Simulation summary

At the transition-state theory on rev-vdW-DF2//r²SCAN+rVV10 level, H2 adsorbed on methylated amorphous SiO2 (a model of SiOCH), with 2.8 Si-CH3 and 1.4 OH per nm², carrying the product of O-H* + MoOCl4 → O-MoOCl3* + HCl (1.45 nm² cell) (remark: not checked against measurements; one patch of a glass that a learned potential made; the reference surface relaxed to a lower form; the slab may have a lower form) shows a lg(k_des/s⁻¹), molecular desorption, T = 150 °C of 12.5, a lg(k_des/s⁻¹), molecular desorption, T = 250 °C of 12.5, a lg(k_des/s⁻¹), molecular desorption, T = 350 °C of 12.5 and a lg(k_des/s⁻¹), molecular desorption, T = 450 °C of 12.4.